- Mg2Au5P2 in P4/mmm, tetragonal: DFT (PBEsol) N(E) within ~0.2 eV of EF 0.229 states/eV per atom
- Pt3Ni3GeSi2 in I-4m2, at 4 GPa: r2SCAN meta-GGA N(E) within ~0.2 eV of EF 0.310 states/eV per atom